First-principles data

[r²SCAN on r²SCAN+rVV10 geometries] bare β-Ga2O3(010), Ga atom (in C2H6Ga; bonded to 2 C, and to 2 O of the surface) of reacted GaMe3 (split into C2H6Ga (on O) and CH3 (on Ga)), coverage 0.73 per nm² (remark: the surface is metastable, as it has a lower form; other products may be lower): Bader atomic charge q(Ga) in the electronic ground state = 1.49 e, Ga Bader charge (core-hole state, incl. hole charge) = 1.82 e, screening electrons gained by the adsorbate with the core hole (Bader count, which overstates charge transfer) = 0.25
[r²SCAN on r²SCAN+rVV10 geometries] bare GaAs (110) substrate, surface Ga atom (bonded to 3 As, and to N of the adsorbate; 0.4 Å below the adsorbate-free surface's top heavy atom) beside intact adsorbed N2H4, coverage 0.74 × 10¹⁴ cm⁻²: Bader atomic charge q(Ga) in the electronic ground state = 0.83 e, Ga Bader charge (core-hole state, incl. hole charge) = 0.79 e
[r²SCAN] GaN, phosphorus on the nitrogen site next to lithium in an interstitial position (P(N)–Li(i)), charge state +1: avg. Bader charge (2 Ga sites, 1.9 Å from defect center) = 1.40 e, avg. Bader charge (2 N sites, 2.4 Å from defect center) = -1.65 e, net Bader charge of one gallium atom located 2.6 Å from the centre of the defect = 1.59 e, avg. Bader charge (2 N sites, 2.7 Å from defect center) = -1.61 e, net Bader charge of one gallium atom located 2.9 Å from the centre of the defect = 1.58 e, net Bader charge of one gallium atom located 3.0 Å from the centre of the defect = 1.45 e